DFT results

formula	method	remark	log10 k∞ (s⁻¹), upper bound, 200 °C	log10 k∞ (s⁻¹), upper bound, 300 °C	log10 k∞ (s⁻¹), upper bound, 400 °C
gas-phase reaction RuI → Ru + I	a collision-limit estimate on PBE0-D3(BJ)	not checked against measurements; spin-orbit coupling is treated only roughly	-13.0	-8.1	-4.7
gas-phase reaction PtBr3 → PtBr2 + Br	a collision-limit estimate on ωB97M(2)//PBE0-D3(BJ)	not checked against measurements; spin-orbit coupling is treated only roughly	-2.2	0.7	2.9
gas-phase reaction SiCl(OiPr)3 → Si(OiPr)3 + Cl	a collision-limit estimate on CCSD(T)//PBE0-D3(BJ)	not checked against measurements	-37.9	-28.2	-21.4
gas-phase reaction AlBr3(AsH3) → AlBr3 + AsH3	a collision-limit estimate on PBE0-D3(BJ)	not checked against measurements	9.9	11.2	12.1